DFT results

Formula & Space group & Theory & Remark & Hole effective mass (harmonic mean over directions) [mₑ] \\
\hline
Gd3CuO6 & No. 2 & DFT-r2SCAN & doubtful & 1.377 \\
Al5P4As & Imm2 & DFT (LDA) & - & 0.436 \\
ordered CdBr0.75Cl1.25 & No. 6 & rVV10 & doubtful & 1.295 \\
ordered Mg0.4Cd0.6S0.8Se0.2 & No. 160 & DFT-r2SCAN & - & 0.499 \\
AgSc4AlSe8 & P-42m & r2SCAN+SOC & - & 1.219 \\
ordered CsZnAs0.5Sb0.5 & No. 187 & mBJ & - & 0.208 \\
BaSrTaNbO7 & No. 1 & SG4 & - & 2.923 \\
AlZn2SbSO5 & No. 1 & DFT (LDA) & - & 0.929 \\